Crystal	Space group	Functional	Remark	net magnetization [μ_B/atom]
CaZrSiS2	P4/nmm	DFT (r2SCAN)	-	0.0
In3SbTe2	P3m1	r2SCAN+rVV10	-	0.0
Mn2Rh2Sb	P4/nmm	DFT (r2SCAN)	-	1.8
LiV2Al2C	P63/mmc	r2SCAN+rVV10	the magnetic order is undecided	0.1
Ca2Cu2Si	I4/mmm	DFT (r2SCAN)	-	0.0
Nb2Mn2Co4Sb3As	C2	DFT (r2SCAN)	-	0.7
Sr2In2Ta3O10	I4/mmm	r2SCAN+rVV10	-	0.0
La3BiO3	P42/mnm	r2SCAN+rVV10	-	0.0
La7YGa8O24	R32	hybrid DFT (HSE06)	-	0.0
Na5Mg10In4GaTe20	I-4	r2SCAN+rVV10	-	0.0
MgGeP2	P4_12_12	DFT (r2SCAN)	-	0.0
La10Os7Ir3Si10	P-4m2	DFT (r2SCAN)	-	0.0
NiPd3Hg2Al3	I4mm	DFT (r2SCAN)	-	0.0
Al2SnSi2O8	P-3	DFT (r2SCAN)	-	0.0
MgIrSn2	Cmcm	optB86b-vdW	-	0.0
C54-TiSi2	-	DFT (r2SCAN)	-	0.0
Co8Ir15Zn9	P3m1	DFT (r2SCAN)	the magnetic order is undecided	0.0
Na3BN2	P2_1/c	DFT (r2SCAN)	-	0.0
MgV3O6	P1	r2SCAN+U+rVV10	-	0.0
Zr5Sn2Si	I4/mcm	DFT (r2SCAN)	-	0.0
Ti5Si	R32	DFT (r2SCAN)	-	0.0
Mg12Cd2SnTe16	Imm2	r2SCAN+rVV10	-	0.0
Ta2WO8	Cmm2	DFT (r2SCAN)	-	0.0
CsHf11Bi3	C2/m	r2SCAN+rVV10	-	0.0